Simulation summary

r²SCAN+rVV10 gives tetragonal CaGeN (#129) a shear modulus of 59 GPa and a modulus of elasticity in tension of 146 GPa. DFT (r2SCAN) predicts that tetragonal Y2SiTe (#141) has a shear modulus of 42 GPa and a modulus of elasticity in tension of 104 GPa. DFT (r2SCAN) gives orthorhombic HfOsSi (#46) a shear modulus of 132 GPa and a modulus of elasticity in tension of 334 GPa. DFT (r2SCAN) gives rhombohedral Hf2Ni3Si (#166) a shear modulus of 98 GPa and a modulus of elasticity in tension of 250 GPa. DFT (r2SCAN) predicts that cubic MnSc2S4 (#227) has a shear modulus of 30 GPa and a modulus of elasticity in tension of 79 GPa. DFT (r2SCAN) predicts that orthorhombic KClO2 (#63) has a shear modulus of 9 GPa and a modulus of elasticity in tension of 25 GPa. DFT (r2SCAN) predicts that RbZnP (P63/mmc) has a shear modulus of 28 GPa and a modulus of elasticity in tension of 69 GPa. r²SCAN+rVV10 gives orthorhombic In4SbP3 (#38) a shear modulus of 30 GPa and a modulus of elasticity in tension of 77 GPa. DFT (r2SCAN) gives orthorhombic ZrRhZn (#63) a shear modulus of 62 GPa and a modulus of elasticity in tension of 165 GPa. DFT-PBEsol predicts that clinohedrite (CaZnSiO4·H2O) has a shear modulus of 45 GPa and a modulus of elasticity in tension of 117 GPa. DFT (r2SCAN) predicts that monoclinic Lu2HgO4 (#12) has a shear modulus of 54 GPa and a modulus of elasticity in tension of 143 GPa. DFT (r2SCAN) gives triclinic Ga11O15N (#1) a shear modulus of 90 GPa and a modulus of elasticity in tension of 234 GPa.